Simulation summary

formula  space group  case  theory  remark  result  experiment
Li3CrH6  C2/m  -  PET-OMat-S (machine-learned potential)  -  bulk modulus 43 GPa  -
A15 Fe  Pm-3n  -  r²SCAN  -  density of states within about 0.2 eV of the Fermi level 0.765 states/eV per atom; spin polarisation near the Fermi level -67.77 %; shear modulus (Hill average) 73.72 GPa; Young's modulus (Hill average) 192.6 GPa; elastic constant C11 345.9 GPa; elastic constant C12 75.78 GPa  Fe (Im-3m): Young's modulus 210 GPa (welded); Fe (α, Im-3m): shear modulus 82 GPa (293 K)
PdNi5Te6Se2  R3m  +2% biaxial strain in the (0001) plane, other dimensions held  GGA-PBEsol  -  density of states within about 0.4 eV of the Fermi level 0.627 states/eV per atom; energy relative to the unstrained cell 9.333 meV/atom; mean in-plane stress, positive in tension 3.584 GPa  -
C2N2O6S2  C2/c  at 6 GPa  HSE12s  -  calculated band gap 5.4 eV  -
Cs2MnF6  P-3m1  -2% biaxial strain in the (0001) plane  B1WC  -  calculated band gap 5.0 eV  -
AgHfNbC  P2/m  -  GGA-PBEsol  -  bulk modulus 156 GPa  -
TiAlSe3  Pnma  -  r²SCAN  -  density 5.087 g/cm³; mean distance to the nearest neighbour 2.523 Å; lattice constant a 6.593 Å; lattice constant b 9.836 Å; lattice constant c 6.277 Å; mean distance from the Se site to its 4 nearest neighbours 2.611 Å  -
EuCuAs  I4_1md  -  BEEF-vdW  doubtful: it includes the strain energy of another functional's geometry  formation energy -0.8 eV/atom  -
Pd7Al  P-1  -  PET-MAD-S 1.6 (machine-learned potential)  -  lowest optical phonon at the zone centre (negative if imaginary) 80.33 cm⁻¹  -
MnAl  Pm-3m  +1.5% uniaxial strain along [111]  WC  -  density of states within about 0.2 eV of the Fermi level 1.031 states/eV per atom; mean Fermi velocity 2.627 10⁵ m/s; spin polarisation near the Fermi level -81.64 %; largest spin moment on one atom 1.831 μB; energy relative to the unstrained cell 2.241 meV/atom; uniaxial stress, positive in tension 3.827 GPa  unstrained MnAl (τ, P4/mmm): ordered moment 1.94 μB (for Mn)
LaNiO2  P4/mmm  at 15 GPa  HSEsol  -  density of states within about 0.2 eV of the Fermi level 0.081 states/eV per atom; spin polarisation near the Fermi level 72.19 %; largest spin moment on one atom 0.947 μB  -
NbV4Pd5  P4/mmm  -  r²SCAN  -  volume 14 Å³/atom  -
NiPt2PdSi4  Pm  -  PET-OMat-S (machine-learned potential)  -  lowest optical phonon at the zone centre (negative if imaginary) 51.96 cm⁻¹  -
TiCoPtZn  F-43m  on the lattice of TiCoNiZn  HSEsol  -  magnetic moment 0.3 μB/atom  -
MgLi2SnSe4  I-4  -  PET-MAD-S 1.6 (machine-learned potential)  -  formation energy -1.1 eV/atom  -
Co2PtPd  Pmmm  on the lattice of Co2PtCu  LDA  -  magnetic moment 1.0 μB/atom  -
KBaP  F-43m  -  HSE  -  calculated smallest direct gap 2.033 eV; median energy of the optical transitions 4.458 eV  -
TlFeSe2  C2/m  -  LDA  not the ground state; doubtful  density of states within about 0.2 eV of the Fermi level 0.645 states/eV per atom  -
Hf2TiBi  Cmcm  -  GGA-PBEsol  -  calculated band gap 0.0 eV  -
ZrCrSb  Pnma  -  LDA  -  largest spin moment on one atom 2.486 μB  -
NbS2  R-3m  -  r2SCAN+D3(BJ)  -  volume 20 Å³/atom  -
Ti2IrCo  R-3m  -  MACE-MPA-0 (machine-learned potential)  -  volume 14 Å³/atom  -
Be4FeSn  F-43m  -  PET-OMat-S (machine-learned potential)  -  lowest optical phonon at the zone centre (negative if imaginary) 190.7 cm⁻¹  -
Sc3As2S  P-3m1  -  GGA-PBEsol  -  elastic constant C33 158.0 GPa; elastic constant C44 81.25 GPa; Poisson's ratio (Hill average) 0.230; longitudinal speed of sound in a polycrystal 6.246 km/s; transverse speed of sound in a polycrystal 3.699 km/s; elastic Debye temperature 457.4 K  -
MgVO3  Cmcm  +1.6% biaxial strain in the (100) plane  GGA-PBEsol  -  magnetic moment 0.2 μB/atom  -
orthorhombic MoB  -  +1% biaxial strain in the (100) plane  HSE  -  calculated band gap 0.0 eV  unstrained MoB (β, Cmcm): band gap 0 eV (metallic, no gap)
La2Pt  R-3m  -  GGA-PBEsol  -  density of states within about 0.2 eV of the Fermi level 1.174 states/eV per atom; mean Fermi velocity 3.558 10⁵ m/s  -
Rb3MnO4  I-42m  at 2 GPa  DD-r2SCANH  -  largest spin moment on one atom 1.944 μB  -
AuPd5  C2/m  at 16 GPa  HSEsol  -  calculated band gap 0.0 eV  -
Fe6RuGe  P4/mmm  -  r²SCAN  -  density of states within about 0.2 eV of the Fermi level 0.704 states/eV per atom; spin polarisation near the Fermi level -28.08 %; largest spin moment on one atom 2.661 μB  -
Cd6S2SeTe3  P3m1  +1% uniaxial strain along [0001]  HSE  -  volume 31 Å³/atom  -
GeHfO3  R3m  -  RPA@r2SCAN  -  formation energy -2.6 eV/atom  -